Calculated properties

r²SCAN ΔSCF on r²SCAN+rVV10 geometries run on aminated m-HfO2(001) with 3.8 bridging NH2/nm² and 3.8 bridging OH/nm², O atom (in CHO2; bonded to C, and to 2 Hf of the surface) of reacted HCOOH (split into CHO2 (on Hf) and H (on N)), adsorbed at a surface density of 0.95 × 10¹⁴ per cm² (remark: not checked against measurements; the surface is metastable, as it has a lower form; other products may be lower) finished: O 1s binding energy shift relative to O bonded to C in gas-phase HCOOH = -1.72 eV, ΔBE_initial(O 1s) vs. O bonded to C in HCOOH(g) = 0.49 eV, electronic relaxation part of the oxygen 1s XPS shift, referenced to O attached to C in HCOOH vapour = -2.21 eV